DFT results

compound, symmetry, system, theory, result
Hf2SnC MAX phase, -, -, SevenNet-0 (machine-learned potential), lowest ω_opt(Γ) (< 0 if imaginary) 36.28 cm^-1
hexagonal potassium silver fluoride (KAgF2), P6_3/mmc, biaxially strained by -3% in the (11-20) plane, DFT (r2SCAN), lowest ω_opt(Γ) (< 0 if imaginary) 26.13 cm^-1; direction-averaged optical dielectric constant 2.578; n∞ (orientational average) 1.605
SrPbTeO6, P312, +1.5% shear strain between [0001] and [11-20], DFT (r2SCAN), lowest ω_opt(Γ) (< 0 if imaginary) 88.28 cm^-1; direction-averaged optical dielectric constant 3.627; n∞ (orientational average) 1.905
hexagonal YZrNi4Al2 intermetallic, P-6m2, -, DFT-PBEsol, lowest ω_opt(Γ) (< 0 if imaginary) 108.4 cm^-1; phonon-limited in-plane resistivity ρab at 300 K 19.09 uOhm cm; e-ph resistivity at 300 K (I ∥ c) 41.93 uOhm cm; dimensionless electron–phonon coupling λel-ph 0.336; electronic mean free path at T = 300 K 5.197 nm
orthorhombic PbMg2S2Se, Cmc2_1, -, DFT-PBEsol, lowest ω_opt(Γ) (< 0 if imaginary) 45.28 cm^-1
BaCaAg4S4, C2/m, -, DFT (r2SCAN), lowest ω_opt(Γ) (< 0 if imaginary) 37.24 cm^-1
trigonal MoSiGe, P3_212, biaxially strained by +1.5% in the (0001) plane, DFT-PBEsol, lowest ω_opt(Γ) (< 0 if imaginary) 145.4 cm^-1
monoclinic barium lanthanum niobium oxide (Ba2LaNbO6), C2/m, -, PET-MAD-S 1.6 (machine-learned potential), lowest ω_opt(Γ) (< 0 if imaginary) 49.73 cm^-1
trigonal magnesium beryllium antimonide (MgBe2Sb2), P-3m1, -, DFT (r2SCAN), lowest ω_opt(Γ) (< 0 if imaginary) 51.43 cm^-1
In2Ga2AlAs5, Imm2, -, DFT-PBEsol, lowest ω_opt(Γ) (< 0 if imaginary) 44.75 cm^-1; average κL at 300 K 13.02 W/(m K); average κL at 300 K (isotopically pure) 13.07 W/(m K)
trigonal TiV2CN2, P-3m1, -, PET-OMAD-S (machine-learned potential), lowest ω_opt(Γ) (< 0 if imaginary) 144.8 cm^-1
rhombohedral GdYIr3Ga intermetallic, R3m, under 8 GPa pressure, DFT (r2SCAN), lowest ω_opt(Γ) (< 0 if imaginary) 57.85 cm^-1